Computed values

| Compound | Space group | Case | Functional | Remark | Result |
|---|---|---|---|---|---|
| non-crystalline Ga-Zn oxide of metal composition Ga:Zn = 5:1 | - | O atom (bonded to 1 Ga and 2 Zn; 3.19 Å from the defect) at interstitial H (charge +1; as a hydroxyl; nearest metals Ga at 2.3 Å, Ga at 2.4 Å, Ga at 2.7 Å, Ga at 2.9 Å and Ga at 3.0 Å) | r2SCAN | not checked against measurements; a learned potential made the glass; without the cell's charged background, about 0.2 eV higher per unit of positive charge; with the core hole its sign may differ | initial-state O 1s core-level shift (CLS) from the mean O binding energy in the defect-free film -0.27 eV; initial-state oxygen 1s core-electron binding energy minus that of the same atom without the defect 0.31 eV |
| wurtzite cadmium selenide | P6$_3$mc, #186 | Ir atom occupying a Cd lattice site ($\mathrm{Ir_{Cd}}$) | HSE06 | a charge may not be stable | highest stable charge q 2 e |
| non-crystalline In–Ga–Zn oxide with [In]:[Ga]:[Zn] = 2:3:1 | - | O atom (bonded to 2 In and 2 Ga; 2.65 Å from the defect) at an O vacancy holding one H (charge +1; as H on metal; the missing O was bonded to 2 In and 2 Ga; nearest metals Ga at 1.9 Å, Ga at 2.4 Å, In at 2.4 Å, In at 2.8 Å and In at 3.4 Å) | LAK on r2SCAN geometries | such values missed their lab check; a learned potential made the glass | ¹⁷O C_Q -2.97 MHz |
| iPrOH adsorbed on amorphous HfO2 with 6.7 F per nm² | - | undissociated, 0.84 molecules/nm² | r2SCAN+rVV10 | one small patch, and a learned potential made the glass; the surface is metastable, as it has a lower form; a bond of the surface opens | slab deformation energy 0.35 eV; adsorbate preparation energy 0.08 eV; interaction energy of adsorbate and substrate frozen in their adsorbed geometries -2.09 eV; dispersion component of the adsorption energy from the nonlocal correlation functional -0.25 eV |
| ZrSiO4 | I41/amd | Y on Zr's site, charge +1, spin 1, about C1 symmetry, nucleus: O with 1 Si at 1.66 Å and 2 Zr at 2.22 to 2.28 Å, 2.45 Å from the atom with the most spin | HSE06 | - | isotropic part of the ¹⁷O hyperfine tensor -19.6 MHz; anisotropic part b of the ¹⁷O hyperfine interaction (A∥ = a$_{iso}$ + 2b) -24.0 MHz; ¹⁷O nuclear quadrupole coupling e²Qq/h 3.83 MHz; asymmetry parameter η 0.82; ∫(ρ↑ − ρ↓) dV over the atom's Voronoi cell 0.290 electrons; site-projected net spin of s character (PAW sphere) 0.007 electrons |
| wurtzite Zn$_{0.67}$Mg$_{0.33}$O with 16.7% Ca on the cation sublattice | - | fully relaxed, one Zn$_{24}$Mg$_{16}$Ca$_8$O$_{48}$ SQS, uniform switching through the layered hexagonal (P6_3/mmc) structure | PBEsol | not checked against measurements | reaction energy of polarization switching, E$_{final}$ − E$_{initial}$, without dopant rearrangement -3.3 meV per formula unit; c-axis spontaneous polarization, half the polarization change on switching 71.8 μC/cm2 |
| reaction Rh(MeCp)(chd)* → Rh(chd)* + (MeCp)* on Rh(111) precovered with 10.2 H per nm² | - | 1.57 nm² cell, chd: 1,3-cyclohexadiene | r2SCAN+rVV10//rev-vdW-DF2 | the same calculation in rev-vdW-DF2 missed its lab check on clean surfaces' barriers; the path may rise further; any barrier to entering the layer is left out; only an estimate, as no saddle converged; the slab's lower magnetic state isn't used | apparent activation barrier, referenced to the gas-phase reactant -1.10 eV |
| purple plague | Fm$\bar{3}$m, #225 | Ge atom occupying an Al lattice site ($\mathrm{Ge_{Al}}$) | PBEsol on r2SCAN geometries | not checked against measurements | defect formation energy of dissolved Ge, chemical potentials fixed by bulk Ge and bulk Al 0.82 eV |
| antipolar orthorhombic (Pbca) ZrO$_2$ doped with 6.25 cat.% Ba, charge-compensated by oxygen vacancies on 3.12% of the O sites | - | polar-phase (001) in-plane lattice, ε$_∥$ = +2%, this phase in its lowest-energy epitaxial orientation, single quasirandom Zr$_{30}$Ba$_2$O$_{62}$ supercell | HSE06 on r2SCAN+rVV10 geometries | not checked against measurements | ΔE$_{HOMO}$ relative to the polar Pca2_1 film, aligned at the anions -0.15 eV; ΔE$_{CBM}$ vs polar Pca21 film (anion alignment) 0.04 eV |
| Zn at the grain boundary of a Σ7 (321)[$\bar{1}$11] symmetric tilt bicrystal of bcc Mo | - | dopant on Mo site, 5.38 dopant atoms/nm² | PBEsol + Landauer transport | the same calculation in r2SCAN missed its lab check on pure metals' clean boundaries; may not be converged | solute-induced increase in specific grain boundary resistance 0.378 fΩ m²; ASR (area-specific resistance) 1.12 fΩ m²; average electron reflection coefficient 57.9 %; G/A (Landauer) 0.5189 ×10¹⁵ S/m² |
| TiSi2 | Fddd | randomly placed S atoms on Si sites, 2.9 per 100 lattice sites, or 4% of the Si sites | PBEsol | - | g(E$_F$), electronic density of states per atom at the Fermi level 0.32 states/(eV atom) |
| elementary step SiCl$_2$N(CH$_3$)$_2$(ad) → N(CH$_3$)$_2$(ad) + SiCl$_2$(ad) on HfSi(210) terminated by Si atoms (axis order b < c < a) | - | - | rev-vdW-DF2 | - | r(N···Si) of the scissile bond in the transition structure 3.24 Å; TS imaginary mode frequency with a frozen slab (absolute value) 23 cm^-1; q$_{ads}$(TS), net Bader charge -0.94 e; zero-point energy correction to the forward activation energy -0.06 eV |
| gas-phase ligand exchange via proton transfer MoI$_4$ + CH$_3$CH(CH$_3$)OH → Mo(CH$_3$CH(CH$_3$)O)I3 + HI | - | - | transition-state theory with Eckart tunneling on ωB97M-V//ωB97X-D3(BJ) | this method missed its lab check on rates | log10 of the high-pressure-limit rate constant (cm³ molecule⁻¹ s⁻¹) at 100 °C -16.8; log10 of the high-pressure-limit rate constant (cm³ molecule⁻¹ s⁻¹) at 200 °C -16.4; log10 of the high-pressure-limit rate constant (cm³ molecule⁻¹ s⁻¹) at 300 °C -16.1; log10 of the high-pressure-limit rate constant (cm³ molecule⁻¹ s⁻¹) at 400 °C -15.9 |
| amorphous Ga-Zn oxide (Ga:Zn = 1:1) | - | O atom (bonded to 1 Ga and 3 Zn at 1.91 to 2.17 Å), defect-free, quenched sample 8 | LAK on r2SCAN geometries | such values missed their lab check; a learned potential made the glass | ¹⁷O C_Q -2.83 MHz |
| one carbon atom introduced into the amorphous Ir$_{45}$Ta$_{55}$ structure | - | in one cell, at the highest saddle of the easiest endless path, with nearby atoms Ir 1.99, Ta 2.07, Ta 2.22, Ta 2.24, Ta 2.45 Å away, without zero-point energy | r2SCAN | not checked against measurements; for H in metallic glasses such barriers are mostly above the measured ones; a learned potential made the glass | activation energy of permeation per atom, from diamond 1.15 eV; diffusion activation energy 2.05 eV |
| α-quartz silica | - | Sn–Ga complex ($\mathrm{Sn_{Si}}$–$\mathrm{Ga_{Si}}$), charge 0, spin 1/2, about C1 symmetry, nucleus: Si with 4 O at 1.59 to 1.62 Å, 3.34 Å from the atom with the most spin | PBEsol on HSE06 geometries | the isotropic part lacks core polarization | ²⁹Si a$_{iso}$ 3.04 MHz; axial component b of the ²⁹Si hyperfine tensor (A∥ = a + 2b) -0.31 MHz |
| the gas-phase protolysis W(OH)2Br3 + H2O → W(OH)3Br2 + HBr | - | - | ωB97M-V//ωB97X-D3(BJ) | this method missed its lab check on activation energies; strong spin-orbit coupling is left out | enthalpic barrier at 298 K from infinitely separated reactants along the doublet reaction path 7.2 kJ mol⁻¹ |
| ruthenium | P6$_3$/mmc, #194 | W randomly substituted for Ru, 3.1 defects per 100 lattice sites | PBEsol | - | root mean square deviation (RMSD) of atomic positions from the lattice sites 0.01 Å; maximum principal strain of any cell against the equal-volume ideal crystal, uncertainty up to 2 percentage points 0.1 % |
| AlF adlayer on the Al-terminated NiAl (100) facet | - | lateral cell area: 1.0 nm² | rev-vdW-DF2 | - | work function Φ at 11.0 nm⁻² 4.25 eV; work function Φ at 12.1 nm⁻² 4.57 eV |
| amorphous Ga-Zn oxide (Ga:Zn = 2:1) | - | Ga atom (with a share of the trapped electrons; neighbours O at 1.91, 1.95 and 2.05 Å; nearest metal Zn at 2.39 Å; 2.9 Å from the defect) at interstitial H (charge -1; as a hydroxyl; nearest metals Ga at 2.4 Å, Ga at 2.6 Å, Ga at 2.9 Å, Zn at 3.0 Å and Ga at 3.1 Å) | r2SCAN | not checked against measurements; a learned potential made the glass; metals trap two of the electrons; without the cell's charged background, about 0.2 eV higher per unit of positive charge; with the core hole its sign may differ | initial-state Ga 1s core-level shift (CLS) from the mean Ga binding energy in the defect-free film -0.12 eV; initial-state gallium 1s core-electron binding energy minus that of the same atom without the defect -0.52 eV |
| bare NiSi(010), in the setting Pnma, whose b is the shortest axis | - | N atom (bonded to 2 C and Ta, and to Si of the surface) of intact adsorbed Ta(NMe2)5, coverage 0.44 per nm² | r2SCAN ΔSCF on r2SCAN+rVV10 geometries | not checked against measurements; the thin slab distorts; the surface is metastable, as it has a lower form; at best metastable, as a reacted form is lower | core-level N 1s binding-energy shift (relative to N bonded to 2 C and Ta in gaseous Ta(NMe2)5, a mean over 5 such atoms, after adding the adsorbate-free surface's work function) 1.82 eV; initial-state part of the N 1s shift (relative to N bonded to 2 C and Ta in gaseous Ta(NMe2)5, a mean over 5 such atoms, after adding the adsorbate-free surface's work function) 3.71 eV; final-state (screening) part of the N 1s shift (relative to N bonded to 2 C and Ta in gaseous Ta(NMe2)5, a mean over 5 such atoms, after adding the adsorbate-free surface's work function) -1.89 eV |
| disilicon dinitride oxide | Cmc2$_1$, #36 | O–Al complex ($\mathrm{O_{N}}$–$\mathrm{Al_{Si}}$), charge +1, spin 1/2, about C1 symmetry, nucleus: Al with 2 O at 1.67 to 1.85 Å and 2 N at 1.78 to 1.90 Å, part of the defect, 1.9 Å from the atom with the most spin | PBEsol on HSE06 geometries | - | aluminum-27 nuclear quadrupole coupling eQV_zz/h -13.1 MHz; ∫(ρ↑ − ρ↓) dV over the atom's Voronoi cell -0.003 electrons |
| unpassivated a-InGaZnO$_4$ | - | one impact of a neutral 15 eV Ar atom, perpendicular incidence, aimed 0.1 Å off the highest In atom, path 1.69 Å from O (at the top) and 0.10 Å from In (1.2 Å below the top), substrate at 0 K, depths from the host's highest atom, positive downward, negative above | r2SCAN molecular dynamics | one trajectory, not a mean; a learned potential made the glass | projectile kinetic energy E$_k$ at time 1.3 fs 15.03 eV; projectile kinetic energy E$_k$ at time 8.9 fs 14.97 eV; projectile kinetic energy E$_k$ at time 16.6 fs 14.40 eV; projectile kinetic energy E$_k$ at time 24.6 fs 11.58 eV; projectile kinetic energy E$_k$ at time 34.4 fs 1.88 eV; projectile kinetic energy E$_k$ at time 38.1 fs 1.53 eV |
| the reaction Mo(NH2)(PF3)* → Mo(NH2)* + PF3* on Mo/N-terminated β-Mo2N(001) | - | - | harmonic transition-state theory on rev-vdW-DF2 | this method missed its lab check on barriers; further bonds break past the saddle | 200 °C forward rate constant, log10(k/s⁻¹) 8.5; 300 °C forward rate constant, log10(k/s⁻¹) 9.3; 400 °C forward rate constant, log10(k/s⁻¹) 9.9; log₁₀(k_−1/s⁻¹), reverse step, per site with θ = 1 for each reacting adsorbate, T = 300 °C 13.1 |
| near-interface Si dangling bond with three C back-bonds at Al$_2$O$_3$/4H-SiC(0001) | - | 0.9 Å into the 4H-SiC from interface 1, the Si face, (0001), of 4H-SiC against Al2O3, total charge 0, reaction: Si-H → bare Si + H on a nearby anion | r2SCAN + harmonic transition-state theory | one path at one site in one model; only H's modes are counted; no tunnelling; the same calculation in HSE06 missed its lab check | deuterium kinetic isotope effect (k$_H$/k$_D$) on the forward rate constant at 125 °C 2.3; deuterium kinetic isotope effect (k$_H$/k$_D$) on the forward rate constant at 400 °C 1.8 |
| fluorine-terminated m-ZrO$_2$($\bar{1}$11) with a F surface density of 18.0 nm⁻² | - | reaction Zr(OH)* + 3 F* → Zr vacancy + ZrF3(OH)(g) at a top Zr atom (originally bonded to 6 F; already out on the surface, 6.4 Å from its lattice site), rebuilt surface, 1.33 nm² simulation cell | ωB97M-V//r2SCAN+rVV10 | not checked against measurements; includes a rearrangement of the surface; the surface has many rebuilt forms, and lower ones may exist; the surface is metastable, as it has a lower form | etch product desorption energy 2.80 eV |
| clean (0001) surface of cobalt | - | Si atom (bonded to H and 3 N) of intact adsorbed SiH(NMe2)3, at a coverage of 1.19/nm² | r2SCAN ΔSCF on r2SCAN+rVV10 geometries | not checked against measurements; at best metastable, as a reacted form is lower | core-level Si 2p3/2 binding-energy shift (relative to Si bonded to H and 3 N in gaseous SiH(NMe2)3, after adding the adsorbate-free surface's work function) 0.07 eV; initial-state part of the Si 2p3/2 shift (relative to Si bonded to H and 3 N in gaseous SiH(NMe2)3, after adding the adsorbate-free surface's work function) 2.18 eV; final-state (screening) part of the Si 2p3/2 shift (relative to Si bonded to H and 3 N in gaseous SiH(NMe2)3, after adding the adsorbate-free surface's work function) -2.11 eV |
| hydroxyl-covered monoclinic ZrO$_2$(001) with a bridging OH density of 7.5 × 10¹⁴ cm⁻² | - | Cl atom (in AlCl2; bonded to Al) of the adsorbed product of the step O-H* + AlCl3 → O-AlCl2* + HCl, at a coverage of 0.93/nm² | r2SCAN ΔSCF on r2SCAN+rVV10 geometries | its lab check passed, but had no case like this; the product may have lower forms | Cl 2p3/2 BE (vs. E$_{vac}$ of the adsorbate-free surface, one-point calibration to experiment) 203.39 eV |
| reaction of HBr with In(OH)$_2$(H$_2$O)–PH$_2$ (model compound for InP) that cleaves the In–P linkage in aqueous solution | - | 3 additional explicit water molecules, 1 M preassociated etchant, incoming ligand binds to the metal first | PBE0-D3(BJ)/SMD//B3LYP-D4 | this method missed its lab check; the change with temperature is unreliable; the metal has fewer neighbors than in many solids, so may react far more easily than its film; the metal may hold too few waters; ωB97M-V's barriers on metals are below measured ones | base-10 logarithm of the per-bond Eyring rate in s⁻¹ at 80 °C and a pre-associated etchant concentration of 1 mol L⁻¹ 1.3 |
| aluminum antimonide | F$\bar{4}$3m, #216 | under uniaxial tension along [100], all other stress components relaxed | r2SCAN | - | volume change at 15% tensile strain 6.9 %; volume change at 17.5% tensile strain 8.4 %; volume change at 20% tensile strain 10.1 %; volume change at 22.5% tensile strain 11.8 %; volume change at 25% tensile strain 13.3 %; volume change at 27.5% tensile strain 14.9 % |
| silicon (111) surface with one CH$_3$ bonded to every outermost atom | - | O atom (in HO2Ru; bonded to Ru) of reacted RuO4 (split into HORu (with H from the slab, on C) and 3 × O (on Si)), at a coverage of 0.87/nm² | r2SCAN ΔSCF on r2SCAN+rVV10 geometries | not checked against measurements; other products may be lower; less sure, as electrons probably drifted into a level that the hole pulls down | O 1s XPS chemical shift referenced to the O atom bonded to Ru in the free RuO$_4$ molecule -5.65 eV; final-state term of ΔBE(O 1s) vs. gas-phase RuO$_4$ (reference O bonded to Ru) -2.46 eV |
| Os | P63/mmc | dissolved Ga | PBEsol on r2SCAN geometries | the same calculation in r2SCAN missed its lab check on differences between solutes | equilibrium vacancy-mechanism diffusion activation energy Q, measured from its lowest-energy site 6.03 eV |